First-principles data

According to GGA-PBE, the (11-20) surface of LaCuOS (P-6m2) (4.0 Å film) has an E_vac − E_VBM of 3.86 eV.
At the r2SCAN meta-GGA level, a (010) slab of AlN₂OTa (Cc) (12.2 Å film) shows an E_vac − E_VBM of 5.27 eV.
According to DFT-LDA, a sheet of W2Mo2S7Se (Pm) (2 layers) (remark: doubtful) has an E_vac − E_VBM of 5.26 eV.
At the r2SCAN+D3(BJ) level, a (112̄0) slab of ilmenite-type GeO₃Zn (R3̄) (7.5 Å film) shows an E_vac − E_VBM of 7.48 eV.
According to PBE+D3(BJ), a (100) slab of As₄Ga₂In₃Sb (Imm2) (8.5 Å film) has an E_vac − E_VBM of 4.70 eV.
According to PBEsol+D3(BJ), the (11-20) surface of wurtzite ZnSe (P63mc) (8.1 Å film) has an E_vac − E_VBM of 5.86 eV. Measurements on ZnSe (F-43m) find an ionisation energy of 6.7 eV (approximate value).
According to revTPSS, a sheet of Sn3GeO4 (P21) (1 layer) (remark: doubtful) has an E_vac − E_VBM of 5.20 eV.
According to HSE06 hybrid DFT, a two-dimensional (2D) nanosheet of AlGaSSe (remark: doubtful) has an E_vac − E_VBM of 6.55 eV.